Task: estimate the rev-vdW-DF2//PBE0-D3(BJ) result for the gas-phase reaction Al(iPr-amd)Cl2 → Al(CH3)Cl2 + CH3CH(CH3)NCNCH(CH3)CH3 (iPr-amd: N,N'-diisopropylacetamidinate) (remark: the same calculation in ωB97M-V missed its lab check on main-group barriers; the saddle lies below the separated products; a bond opens before this saddle, over an unknown barrier).
Answer: enthalpy barrier at 298 K for one step 226.6 kJ mol⁻¹

Task: estimate the ωB97M-V//ωB97X-D3(BJ) result for the gas-phase protolysis HfCl4 + N2H4 → Hf(NH2NH)Cl3 + HCl (remark: this method missed its lab check on activation energies; the saddle lies below the separated products).
Answer: enthalpy of the singlet transition state relative to the separated reactants at 298 K 10.7 kJ mol⁻¹

Q: What does PBE0-D3(BJ) give for the gas-phase reaction Li(Me-amd) + H2O → Li(OH) + HMe-amd (Me-amd: N,N'-dimethylacetamidinato) (remark: not checked against measurements; the saddle lies below the separated products; the reactants first form a complex; the barrier from the reactants' complex may be much higher)?
A: The ΔH‡ (298 K), one step, relative to separated reactants is -72.7 kJ mol⁻¹ and the activation entropy at 298 K and 1 bar for a single step, relative to separated reactants is -149 J/(mol K).

Task: estimate the r²SCAN-D4//PBE0-D3(BJ) result for the gas-phase reaction HfEt4 + NH3 → HfEt3(NH2) + C2H6 (remark: not checked against measurements; the barrier from the reactants' complex may be much higher).
Answer: ΔH‡ (298 K), one step, relative to separated reactants 13.2 kJ mol⁻¹